First-principles data

ωB97M-V/SMD//B3LYP-D4 gives the aqueous cleavage of the Si-N bond of Si(NH2)(OH)2-NHSiH3 (a cluster model of silicon nitride) by H3PO4 (3 further explicit waters, etchant at 1 mol/L, associative path) (remark: this method missed its lab check) a reactant complex (RC) electronic energy relative to infinitely separated reactants of -87.7 kJ/mol, a ΔE$_{elec}$ of TS1 (Si-O formation) vs. separated reactants of -78.3 kJ/mol, an electronic energy of the first intermediate (adduct) relative to the separated reactants of -116.9 kJ/mol, an electronic energy of TS2 (H transfer) relative to the separated reactants of -86.3 kJ/mol, a ΔE$_{elec}$ of INT2 (adduct) vs. separated reactants of -127.7 kJ/mol and an electronic energy of the silicon–nitrogen bond cleavage transition state (TS3) referenced to the infinitely separated reactants of -93.2 kJ/mol.

ωB97M-V/SMD//B3LYP-D4 predicts that the reaction of HF$_{2}$⁻ with the cyclic SiF$_{2}$O(SiH$_{2}$O)$_{2}$ cluster in water (strained SiO$_{2}$ model, breaking the Si–O bond of SiF$_{2}$-O) (3 extra explicit H2O, [etchant] = 1 M, associative pathway) (remark: this method missed its lab check) has a reactant complex (RC) electronic energy relative to infinitely separated reactants of -43.5 kJ/mol, a ΔE$_{elec}$ of TS1 (Si-F formation) vs. separated reactants of -39.2 kJ/mol, an electronic energy of the first intermediate (adduct) relative to the separated reactants of -60.5 kJ/mol, an electronic energy of the second transition state relative to the separated reactants (Si-O forms and H transfer) of -47.5 kJ/mol, a ΔE$_{elec}$ of INT2 (adduct) vs. separated reactants of -74.7 kJ/mol and a third transition-state electronic energy for 2 hydrogen transfers, referenced to infinitely separated reactants of -53.8 kJ/mol.